First-principles data

KBa3SnSb (R3m), temperature: 300 / Boltzmann equation in PET-MAD (on a structure that the potential relaxed and DFT didn't) / direction-averaged lattice thermal conductivity at 300 K from the phonon BTE with a machine-learning interatomic potential 1.50 W/m·K / lattice thermal conductivity along the most conductive direction at 300 K from the Boltzmann transport equation with a machine-learned potential 1.60 W/m·K / lowest directional lattice thermal conductivity at 300 K from the Boltzmann transport equation with a machine-learning interatomic potential 1.40 W/m·K / κL,max/κL,min at 300 K (MLIP, BTE) 1.15 / isotropic average of κl at 300 K in the absence of isotopic disorder (MLFF-based Boltzmann transport calculation) 1.50 W/m·K / MLIP-predicted mean relative line width of the phonon modes at 300 K from the Peierls-Boltzmann equation 2.1 %
CdSi4P4Cl2 (P-3m1), temperature: 300 / Boltzmann equation in PET-MAD, on a structure that the potential relaxed and DFT didn't / direction-averaged lattice thermal conductivity at 300 K from the phonon BTE with a machine-learning interatomic potential 36.58 W/m·K / isotropic average of κl at 300 K in the absence of isotopic disorder (MLFF-based Boltzmann transport calculation) 37.82 W/m·K / MLIP-predicted mean relative line width of the phonon modes at 300 K from the Peierls-Boltzmann equation 1.6 % / relative coherence contribution to the lattice thermal conductivity at 300 K (BTE, machine-learned potential) 0.0 % / 4ph share of the total scattering rate of heat-carrying phonons at 300 K (phonon BTE with an ML potential) 8 % / Λ at κ_cum/κL = 0.5 (MLP-based phonon BTE, 300 K) 142.9 nm
KAuO2 (Immm), temperature: 300 / Boltzmann equation in PET-MAD, on a structure that the potential relaxed and DFT didn't / direction-averaged lattice thermal conductivity at 300 K from the phonon BTE with a machine-learning interatomic potential 3.98 W/m·K / lattice thermal conductivity along the most conductive direction at 300 K from the Boltzmann transport equation with a machine-learned potential 9.17 W/m·K / lowest directional lattice thermal conductivity at 300 K from the Boltzmann transport equation with a machine-learning interatomic potential 0.84 W/m·K / κL,max/κL,min at 300 K (MLIP, BTE) 10.87 / isotropic average of κl at 300 K in the absence of isotopic disorder (MLFF-based Boltzmann transport calculation) 4.00 W/m·K / MLIP-predicted mean relative line width of the phonon modes at 300 K from the Peierls-Boltzmann equation 3.7 %
LaYO3 (R3c), temperature: 300 / Boltzmann equation in PET-MAD, on a structure that the potential relaxed and DFT didn't / direction-averaged lattice thermal conductivity at 300 K from the phonon BTE with a machine-learning interatomic potential 6.92 W/m·K / lattice thermal conductivity along the most conductive direction at 300 K from the Boltzmann transport equation with a machine-learned potential 7.23 W/m·K / lowest directional lattice thermal conductivity at 300 K from the Boltzmann transport equation with a machine-learning interatomic potential 6.29 W/m·K / κL,max/κL,min at 300 K (MLIP, BTE) 1.15 / isotropic average of κl at 300 K in the absence of isotopic disorder (MLFF-based Boltzmann transport calculation) 6.92 W/m·K / MLIP-predicted mean relative line width of the phonon modes at 300 K from the Peierls-Boltzmann equation 2.4 %